Q: What does r2SCAN+rVV10 give for EtOH adsorbed on bare cubic TaN(100), distorted (coverage 0.65 per nm², intact) (remark: the thin slab distorts; the surface is metastable, as it has a lower form)?
A: The shortest bond from adsorbate O to surface Ta is 2.22 angstrom, the largest C-O bond length change upon adsorption is 0.022 angstrom and the largest O-H bond length change upon adsorption is 0.015 angstrom.